Q: What does G0W0 with the Bethe-Salpeter equation (from r²SCAN) give for triclinic potassium biselenite (P-1)?
A: The G0W0-BSE energy of the first direct exciton is 5.61 eV and the computed exciton binding energy included in the optical gap is 1.94 eV.

Q: What does G0W0 with the Wannier-Mott model (from r²SCAN) give for trigonal Rb2PtC2 (P-3m1)?
A: The G0W0-BSE energy of the first direct exciton is 1.94 eV.

Q: What does G0W0 with the Wannier-Mott model (from r²SCAN) give for ZrTiN2Cl2 (P21/m)?
A: The G0W0-BSE energy of the first direct exciton is 2.20 eV.

Q: What does G0W0 with the Bethe-Salpeter equation (from r²SCAN) give for monoclinic GaAlO3?
A: The G0W0-BSE energy of the first direct exciton is 5.93 eV and the computed exciton binding energy included in the optical gap is 0.41 eV.

Q: What does G0W0 with the Bethe-Salpeter equation (from r²SCAN) give for tetragonal zirconium orthosilicate (I4_1/amd)?
A: The G0W0-BSE energy of the first direct exciton is 6.53 eV and the computed exciton binding energy included in the optical gap is 1.06 eV.

Q: What does G0W0 with the Wannier-Mott model (from r²SCAN) give for tetragonal LiZn2InSe4 (I-4)?
A: The G0W0-BSE energy of the first direct exciton is 2.64 eV.

Task: estimate the G0W0 with the Bethe-Salpeter equation (from r²SCAN) result for orthorhombic NaB2CN (Pbcm).
Answer: G0W0-BSE energy of the first direct exciton 2.37 eV and computed exciton binding energy included in the optical gap 0.24 eV

Task: estimate the G0W0 with the Wannier-Mott model (from r²SCAN) result for rhombohedral AgVCl6 (R-3).
Answer: G0W0-BSE energy of the first direct exciton 0.92 eV